Simulation summary

| Compound | Symmetry | observed | Theory | Remark | Result |
|---|---|---|---|---|---|
| HgGaF5 | C2/c | - | HSE06 | - | calculated Eg (direct) 4.47 eV |
| Na3VO4·3H2O | R3 | - | HSE06 | - | calculated Eg (direct) 5.73 eV |
| perovskite lanthanum titanium trioxide | Pnma | band gap 0.2 eV (orthorhombic perovskite, Pbnm) | r²SCAN+U | - | calculated Eg (direct) 1.15 eV |
| Ge2SiS6 | R-3m | - | r²SCAN+rVV10 | - | calculated Eg (direct) 1.30 eV |
| Cs2CuF6 | I4/mmm | - | HSE06 | - | calculated Eg (direct) 2.18 eV |
| In2UO6 | Pbcn | - | r²SCAN+rVV10 | - | calculated Eg (direct) 2.09 eV |
| Mn2Sn2O5 | P-1 | - | r²SCAN+U+rVV10 | - | calculated Eg (direct) 1.72 eV |
| Si3PCl | Pmn21 | - | HSE06 | - | calculated Eg (direct) 1.63 eV |
| Na2BaSiO4 | I-42m | - | HSE06 | - | calculated Eg (direct) 5.86 eV |
| LiHoCdP2 | P2/m | - | r2SCAN | 4f levels left out | calculated Eg (direct) 1.12 eV |
| KBiIrO6 | P312 | - | HSE06 | - | calculated Eg (direct) 1.57 eV |
| β-sodium aluminum dioxide | - | - | HSE06 | - | calculated Eg (direct) 5.81 eV |
| PdTe2O5 | P-421m | - | HSE06+D3 | - | calculated Eg (direct) 3.48 eV; ρ 5.91 g cm⁻³; energy above the lowest-energy combination of other phases 93 meV per atom |
| MgCdS2 | Pna21 | - | HSE06 | - | calculated Eg (direct) 3.37 eV; calculated band gap with SOC 3.34 eV |
| CsFeMoO5 | Pnna | - | HSE06 | - | calculated Eg (direct) 4.17 eV |
| MgNi3Fe5Cr3O16 | Cm | - | r2SCAN | - | calculated Eg (direct) 1.12 eV |